DFT results

r²SCAN run on Pd2AgSb2 (space group C2/m) finished: CIELAB lightness L* = 83, CIELAB a* (+ red, − green) = 2, CIELAB b* = 5, chroma C* = 5
r2SCAN+rVV10 run on KU2Se6 (space group Immm) finished: CIELAB lightness L* = 65, CIELAB a* (+ red, − green) = 1, CIELAB b* = 2, chroma C* = 2
r²SCAN run on LaYAgZn (space group F-43m) finished: CIELAB lightness L* = 74, CIELAB a* (+ red, − green) = 7, CIELAB b* = -4, chroma C* = 8
r²SCAN run on NiZn8 (space group I4/mmm) finished: CIELAB lightness L* = 87, CIELAB a* (+ red, − green) = 0.00, CIELAB b* = 6, chroma C* = 6
r²SCAN run on Zr2V3Rh (space group R-3m) finished: CIELAB lightness L* = 83, CIELAB a* (+ red, − green) = 0.00, CIELAB b* = 7, chroma C* = 7
r²SCAN run on ZrRhZnIn (space group F-43m) finished: CIELAB lightness L* = 75, CIELAB a* (+ red, − green) = 0.00, CIELAB b* = -1, chroma C* = 1
r²SCAN run on CaMgZn10 (space group Pmmm) finished: CIELAB lightness L* = 85, CIELAB a* (+ red, − green) = 0.00, CIELAB b* = -3, chroma C* = 3
r²SCAN run on CaAg4In8 (space group I4/mmm) finished: CIELAB lightness L* = 90, CIELAB a* (+ red, − green) = 2, CIELAB b* = -1, chroma C* = 2